Simulation summary

According to r²SCAN, a neutral missing nickel atom (11-fold site) in Ni8InSn2 (space group Immm) (33-atom cell) has a density of states within about 0.4 eV of the Fermi level of 0.890 states/eV per atom.